Simulation summary

Nb3Ru4Ga (R-3m) / r²SCAN / DOS near EF (about ±0.4 eV): 0.849 states/eV per atom
Mn5ZnGa4 (P4/mmm) / HSE06 / DOS near EF (about ±0.4 eV): 0.317 states/eV per atom / spin polarization P close to the Fermi level: -12.72 % / largest atomic spin magnetic moment: 4.342 Bohr magnetons